Task: estimate the GFN1-xTB (tight binding) result for SnSi9 (Imm2).
Answer: volume 23 Å^3/atom